{"compound": "a-Si3N4 with 4.3 NH2/nm² and 4.3 NH/nm²", "system": "reaction [C5H7O2]* + Ru(cymene)(chd) → [C5H7O2]Ru(cymene)* + chd (Ru(cymene)(chd) = (1,3-cyclohexadiene)(p-cymene)ruthenium) at a full inhibitor layer of acetylacetone (enol) (bound by Hacac + NH2* → C5H7O2* + NH3; 3.4 per nm²), supercell area of 1.16 nm²", "method": "optB88-vdW//r²SCAN+rVV10", "remark": "not checked against measurements; its edge-sharing tetrahedra may be unusually reactive; one patch of a glass that a learned potential made; the slab has a lower form", "ΔE_rxn (separated reactants → separated products) [eV]": 1.93}
{"compound": "α-cristobalite SiO2(101) with 4.9 single silanols per nm²", "system": "reaction O-SiMe3* + HfCl4 → O-HfCl3* + SiMe3Cl (inhibitor's displacement; following O-H* + SiMe3(NMe2) → O-SiMe3* + HNMe2; the grafted Si is bonded to one O of the surface), 1.63 nm² cell", "method": "HSE06-D3(BJ)//r²SCAN+rVV10", "remark": "not checked against measurements", "adsorption energy before reaction, E(adsorbed) − E(separated) [eV]": -1.19, "ΔE_rxn from the separated reactants to the separated products [eV]": -0.29, "ΔE_rxn from the separated reactants to the separated products, at the most favourable site found [eV]": -0.35, "energy of reaction from isolated reactants to adsorbed products, before any product desorbs [eV]": -0.74, "desorption energy E_des (gaseous product) [eV]": 0.45}